Calculated properties

Compound & Space group & Method & Mean distance between the tin site and the 3 closest atoms [angstrom] \\
\hline
Sn2Mn2S3Te & Pm & DFT (r2SCAN) & 2.743 \\